Ge4MoNb (C2/m), vanadium-for-molybdenum substitution, 1 out of 6 / PET-OMat-S (machine-learned potential) / substitutional energy 0.10 eV
Ag3Pd12V (P4/mmm), neutral missing silver atom (Va_Ag) (site 2 of 2), 32-atom supercell, elemental reference states / MS-PBEl (remark: doubtful: it includes the strain energy of another functional's geometry) / defect formation enthalpy ΔH_f 1.49 eV
Co4Ni (C2/m), (100) face, 3.5 Å thick film / PBEsol / E_surf 2.82 J m⁻²
Cs3F6Ir (C2/m) / HSE06 / lattice parameter a 11.54 Å / unit cell dimension b 6.612 Å / c-axis lattice parameter 6.962 Å / mass density 5.308 g/cm³ / ⟨d_NN⟩ 2.304 Å / conventional-cell β 123.8 degrees
Pd5SiZn2 (Pbam) / r²SCAN / theoretical energy band gap 0.00 eV
BiSbTi2 (P2_1) / PET-MAD-S 1.6 (machine-learned potential) / v_t (polycrystal) 2.294 km/s / elastic Debye temperature θ_D 276.9 K
V2AlC MAX phase (P63/mmc), Zr substituting for V, 1 in 16 / MACE-MPA-0 (machine-learned potential) / substitutional energy 0.38 eV
Se4V5 (I4/m), (101) face, 9.2 Å thick film / r²SCAN (remark: doubtful: the cells may differ in a second way, such as a distortion that only some of them made, so their differences needn't come from the stated change) / ⟨d_NN⟩ 2.457 Å / height difference between the highest and lowest nuclei in the film 8.557 Å
IrTa4 (I4/m) / PBEsol / volume per atom 16.8 A^3/atom
Al2CaZn2 (P4/nmm), (110) face, 4.1 Å thick film / HSE06 / theoretical energy band gap 0.00 eV
AmBi (R-3m) / PBEsol / lattice parameter a 4.473 Å / c-axis lattice parameter 11.20 Å
6R-TaSe2 (R3m), Si substituting for Se (site 3 of 4), 1 in 16 / r²SCAN / mean density of states in a window of roughly ±0.4 eV centred on E_F 0.457 states/eV per atom
Cu4Ni2SiGeO10 (Cm) / HSE06 / highest spin magnetic moment among all atomic sites 1.735 μB
Br6CrMgRb (P312), (11-20) face, 6.6 Å thick film / HISS / net spin moment 0.33 μB/atom
MnZn12 (Im-3) / PBEsol / mean density of states in a window of roughly ±0.4 eV centred on E_F 0.407 states/eV per atom / spin polarisation near the Fermi level -9.31 % / highest spin magnetic moment among all atomic sites 2.324 μB
B3N6NaSr4 (Im-3m), neutral missing nitrogen atom (v_N), supercell of 28 atoms / r²SCAN / mean radial shift ⟨Δr⟩ of the defect's first neighbours (negative if inward) -0.111 Å / maximum host-atom displacement 0.115 Å
HfCoSi2 (Cmcm), (001) surface, 5.8 Å film / HSE06 / work function 4.53 eV
1T-S2V (P-3m1) / r2SCAN+D3(BJ) / lattice parameter a 3.247 Å / c-axis lattice parameter 5.701 Å; vs expt.: a = 3.221, c = 5.755 Å (octahedral coordination)
IrNiSi4 (R-3m), (11-20) face, 3.9 Å thick film / PBEsol / mean density of states in a window of roughly ±0.2 eV centred on E_F 0.437 states/eV per atom
Al6Cu3Ni2Pt (Fmm2) / BLYP / mean density of states in a window of roughly ±0.4 eV centred on E_F 0.241 states/eV per atom
As4W5, film with its surfaces parallel to the (110) planes, film thickness ~14 Å / HSE06 / mean density of states in a window of roughly ±0.2 eV centred on E_F 0.417 states/eV per atom
Au2Ti (I4/mmm), (101) face, 12.7 Å thick film / r²SCAN / theoretical energy band gap 0.00 eV
IrPd2Sn4, film with its surfaces parallel to the (10-11) planes, ~11 Å thick, indexed on the ordered crystal's axes, outermost Sn replaced by Ga / PBEsol / mean density of states in a window of roughly ±0.2 eV centred on E_F 0.387 states/eV per atom
NiCu2Al2 (R-3m), Li substituting for Ni, 1 in 7 / PET-OMat-S (machine-learned potential) / substitutional energy -0.33 eV